Calculated properties

At the r²SCAN level, an O atom (bonded to 1 In, 1 Ga and 2 Zn; 3.05 Å from the defect) at an O vacancy with one H 3.0 Å away (charge -1; as H on metal; the missing O was bonded to 1 In and 2 Zn; the metals nearest to the vacant site are In at 1.5 Å, Zn at 1.7 Å, Zn at 2.6 Å, Ga at 3.1 Å and Zn at 3.1 Å) in a-InGaZnO (In:Ga:Zn = 1:1:4) (remark: such values missed their lab check; a learned potential made the glass; metals trap two of the electrons, and in HSE06 such forms are almost never as stable as charge +1) shows a ¹⁷O quadrupole coupling C_Q (eQV_zz/h) of -2.13 MHz and an asymmetry parameter η of the electric field gradient tensor of 0.80.
At the r²SCAN with half a core hole level, an O atom (neighbours Ga at 1.87 Å (which has 5 O), Ga at 1.92 Å (4 O), In at 2.33 Å (6 O), In at 2.45 Å (6 O); 1.84 Å from the defect) at an O vacancy (charge +2; the missing O was bonded to 3 In and 1 Ga; nearest metals In at 2.1 Å, Ga at 2.4 Å, In at 2.5 Å, In at 2.7 Å and Ga at 3.3 Å) in amorphous In-Ga-O with In:Ga = 3:1 (spectrum broadened by 1 eV, photon energies calibrated using the experimental ZnO peak) (remark: not checked against measurements; a learned potential made the glass) shows an O K-edge XAS peak cross-section (1st of 3 peaks) of 1.36 Mb, an O K-edge XAS peak cross-section (peak 2 of 3) of 0.69 Mb and a maximum cross-section of the 3rd of 3 peaks in the O K-edge absorption spectrum of 1.00 Mb.
At the HSE level, interstitial N near the interface of amorphous Al2O3 on amorphous InGaZn4O7 (1.7 Å into the amorphous InGaZn4O7 from interface 1, bonded to 1 Al + 2 O at charge +3, bonded to 1 O + 3 Zn at charge -1) (remark: one site in one model; its depth differs with its charge) shows a net spin magnetic moment in charge state +2 of 1 μ_B, a shortest bond length of the N atom, to O, charge state +2 of 1.301 Å, an IAO charge on the nitrogen atom (q = +2) of 0.13 e and a highest Hirshfeld atomic spin density, on N, q = +2 of 0.52 μ_B.
At the DD-r²SCAN level, As on P's site next to a vacancy of P in zinc-blende InP (F-43m) (in the lowest form on its migration path) (remark: a rival form or path lies close; the same calculation in r2SCAN missed its lab check) shows a lowest eigenvalue of the elastic dipole tensor in charge state -1, with the Fermi level at the VBM (positive for lattice expansion) of -12.9 eV, an elastic dipole P_mid (intermediate eigenvalue, positive for outward expansion of the crystal), charge -1, E_F = VBM of -12.9 eV and a largest elastic dipole eigenvalue at charge -1, Fermi energy at the valence-band maximum (positive if the lattice expands) of -1.1 eV.
According to r²SCAN+rVV10, a surface Ru atom (bonded to 9 Ru, and to O of the adsorbate; 1.2 Å below the adsorbate-free surface's top heavy atom) beside intact adsorbed BuPO3H2 on Ru(0001) slab with an ordered (2×2) overlayer of O adatoms in threefold hcp positions (¼ monolayer) (θ = 0.57 nm⁻²) has a min. Ru-Ru bond distance of 2.56 Å, a largest bond length d(Ru–Ru) of 2.72 Å and a surface–adsorbate Ru–O bond length of 2.08 Å.
According to HISS, Sc on Hf's site in HfSiO4 (I41/amd) (net spin 1 μB at charge 0 and 0 μB at charge -1) (remark: the same atoms are lower as another defect; from an extrapolated curve; such values missed their lab check) has a reorganisation energy λ for q = 0, starting at the q = -1 equilibrium geometry of 1.31 eV and a mean number of phonons emitted (Huang–Rhys factor) on relaxing in charge state 0 from the charge -1 geometry of 33.
At the G0W0@ωB97X-D3(BJ)//ωB97X-D3(BJ) level, gaseous ZrF4(NCMe) (name: (acetonitrile)tetrafluorozirconium) (remark: not checked against measurements) shows a binding energy of occupied level 13 counted down from the HOMO, degenerate levels counted once of 35.3 eV and a binding energy of occupied level 14 counted down from the HOMO, degenerate levels counted once of 39.6 eV.
According to DD-PBE0, low-density a-InGaZnO4 (4.75 g/cm³) with interstitial Cl (Fermi level at the conduction band edge, relative to ½Cl2) (remark: a learned potential made the glass; not checked against measurements) has a root-mean-square deviation of the formation energy from its site average, charge -1 of 0.28 eV.
At the r²SCAN with HSE06 band edges level, Si-site P (P_Si) in Si2ON2 (disilicon dinitride oxide) (Cmc21) (remark: an unsure finite-size correction; the host's gap may be too narrow; this method missed its lab check) shows an ε(1-/3-) − E_v of 5.90 eV and an E_c − ε(1-/3-) of 0.71 eV.
At the LAK on r²SCAN geometries level, an O atom (bonded to 1 In, 1 Ga and 1 Zn; 3.45 Å from the defect) at an O vacancy (charge 0; the missing O was bonded to 3 Ga; nearest metals Ga at 1.4 Å, Ga at 1.7 Å, Ga at 2.4 Å, Ga at 3.5 Å and In at 3.6 Å) in a-InGaZnO (In:Ga:Zn = 1:4:1) (remark: such values missed their lab check; a learned potential made the glass) shows a ¹⁷O quadrupole coupling C_Q (eQV_zz/h) of 5.13 MHz.
At the DD-PBE0 on HSE06 geometries level, the Hf–Ge complex (Hf_Si–Ge_Si) in beta-silicon nitride (charge -1, spin 1/2, about C1 symmetry, nucleus: Si with 4 N at 1.72 to 1.74 Å, 4.61 Å from the atom with the most spin) (remark: this charge is never the stable one) shows an integrated spin magnetization in the atom's Voronoi volume of 0.020 electrons.
According to r²SCAN+rVV10, the band of the torsion of OH bonded to Hf (mixed with the Hf-O stretch of OH bonded to Hf; one mode per cell) at the reacting site before the step O-H* + GaEt3 → O-GaEt2* + C2H6 on HfO2(-111) (monoclinic, hydroxylated, terminal OH 2.3/nm², bridging OH 2.3/nm²) (simulation cell of 1.3 nm²) has a relative weight of the specified vibration in the band of 62 %.
According to optB86b-vdW on r²SCAN geometries, Ag diffusion via vacancies in HfB2 (hafnium diboride) (P6/mmm) (occupying the Hf lattice site, associated with a missing Hf atom) (remark: the same calculation in r2SCAN missed its lab check; may not be converged with the cell's size) has an activation energy of diffusion at a fixed vacancy concentration of 5.05 eV.
According to binary-encounter-Bethe (BEB) theory on G0W0 levels//ωB97X-D3(BJ), gaseous Ta(NtBu) (name: (tert-butylimido)tantalum) (remark: not checked against measurements) has a Maxwellian-averaged ionization rate coefficient at an electron temperature of 2 eV of 2.1e-15 m³/s, a Maxwellian-averaged ionization rate coefficient at an electron temperature of 3 eV of 1e-14 m³/s, a Maxwellian-averaged ionization rate coefficient at an electron temperature of 5 eV of 4.6e-14 m³/s and a Maxwellian-averaged ionization rate coefficient at an electron temperature of 10 eV of 1.8e-13 m³/s.
At the B3LYP-D4/C-PCM level, aqueous-phase silicon–nitrogen bond hydrolysis assisted by NH3 in silicon nitride modeled as the Si(NH2)2F-N(SiH3)2 cluster (1 M etchant, 3 more waters treated explicitly, associative channel) (remark: this method missed its lab check; probably overstates the barrier, as another protonated group would leave first; ωB97M-V's Si-N barriers are far below those from measured etch rates) shows a rise in G at 25 °C evaluated between the same two points as the ωB97M-V barrier of 68.8 kJ/mol.
At the PBE0-D3(BJ)//ωB97X-D3(BJ) level, the gas-phase dissociation NbCl4(NHtBu) → NbCl3(NHtBu) + Cl (remark: not checked against measurements) shows a BDE at 0 K of 2.94 eV.
At the LAK on r²SCAN geometries level, an In atom (bonded to 6 O at 2.03 to 2.57 Å) in amorphous In-Ga-O with In:Ga = 2:1 (non-defective cell, melt-quench realization 8) (remark: such values missed their lab check, which had only other elements; a learned potential made the glass) shows a ¹¹⁵In NQCC (C_Q) of -385 MHz.
At the r²SCAN+rVV10 level, isolated Cl adatom on an h-BN monolayer (remark: this method missed its lab check on barriers) shows a lowest hopping diffusion barrier of 0.261 eV.
At the r²SCAN on r²SCAN+rVV10 geometries level, a surface Zr atom (bonded to 5 O, and to O of the adsorbate; 1.0 Å below the adsorbate-free surface's top heavy atom) beside reacted tBuOH (split into C4H9O (on Zr) and H (on O)) on bare (-111) surface of monoclinic ZrO2 (θ = 0.75 nm⁻²) (remark: other products may be lower) shows a ground-state QTAIM charge of Zr of 2.64 e and a Bader atomic charge q(Zr) in the core-hole final state, hole charge counted of 2.68 e.
At the r²SCAN ΔSCF on r²SCAN+rVV10 geometries level, a C atom (bonded to H and 2 C, and to Ir of the surface; C-C 1.48 to 1.52 Å, C-surface Ir 2.12 Å; one of 3 alike) of intact adsorbed CpH on pristine Ir(111) (θ = 0.98 nm⁻²) (remark: not checked against measurements) shows a core-level C 1s binding-energy shift (relative to C bonded to H and 2 C in gaseous CpH, a mean over 3 such atoms, after adding the adsorbate-free surface's work function) of -0.95 eV, an initial-state part of the C 1s shift (relative to C bonded to H and 2 C in gaseous CpH, a mean over 3 such atoms, after adding the adsorbate-free surface's work function) of 1.97 eV and a final-state (screening) part of the C 1s shift (relative to C bonded to H and 2 C in gaseous CpH, a mean over 3 such atoms, after adding the adsorbate-free surface's work function) of -2.92 eV.
According to DD-PBE0 on HSE06 geometries, Y on Al's site next to a vacancy of N in wurtzite AlN (P63mc) (charge -1, spin 1, about Cs symmetry, nucleus: Al with 3 N at 1.90 to 1.95 Å, 2.85 Å from the atom with the most spin) (remark: the ground state is unsure; the isotropic part lacks core polarization) has a ²⁷Al Fermi contact coupling A_iso of 138 MHz and a ²⁷Al anisotropic hyperfine constant b (A∥ = a + 2b) of 9.48 MHz.
According to HSE06 ΔSCF on r²SCAN+rVV10 geometries, a C atom (in C2H5S; bonded to 2 H, C and S) of reacted EtSH (split into C2H5S (on La) and H (on O)) on bare h-La2O3(0001) (θ = 0.83 nm⁻²) (remark: not checked against measurements; other products may be lower; a little less sure, as it converged slowly) has a C 1s XPS binding-energy shift relative to C bonded to 2 H, C and S in gas-phase C2H5SH of -1.99 eV.
According to r²SCAN, Pca2₁ HfO2 with 12.5% Al on cation sites, compensated by vacancies on 3.12% of O sites ((111) film with ε_xx = ε_yy = -2% in the film plane, one Hf28Al4O62 SQS supercell, homogeneous reversal, former spacer layers carrying the polarization afterwards and former polar layers acting as spacers) (remark: not checked against measurements; a more distorted form of the stress-free polar phase is lower; probably an upper bound) has a ferroelectric switching barrier of 12.5 meV per formula unit.
At the r²SCAN with semicore states level, an O atom (bonded to 2 Ga and 2 Zn at 1.86 to 2.16 Å) in a-InGaZnO (In:Ga:Zn = 1:3:6) (non-defective cell, melt-quench realization 5) (remark: such values missed their lab check; a learned potential made the glass) shows a ¹⁷O quadrupole coupling C_Q (eQV_zz/h) of 4.34 MHz.